non-crystalline InGaZnO4, O atom (bonded to 3 In; 2.62 Å from the defect) at interstitial H (charge +1; as a hydroxyl; nearest metals Ga at 2.5 Å, In at 2.7 Å, In at 2.8 Å, Ga at 3.1 Å and In at 3.1 Å); r²SCAN (remark: not checked against measurements; a learned potential made the glass; without the cell's charged background, about 0.2 eV higher per unit of positive charge; with the core hole its sign may differ); initial-state O 1s binding-energy shift (relative to its element's mean in the defect-free film) -0.37 eV; initial-state O 1s binding-energy shift (relative to the same atom without the defect) 0.16 eV